Q: What does DFT (r2SCAN) give for N on O's site next to Zn on Sn's site in rutile SnO2 (P42/mnm) (charge +3)?
A: The Q_Sn (Bader, single atom at r = 3.8 Å from the defect centre) is 2.56 e, the average Bader charge of 2 O atoms 4.3 Å from the defect center is -1.26 e and the Q_O (Bader, single atom at r = 4.6 Å from the defect centre) is -1.26 e.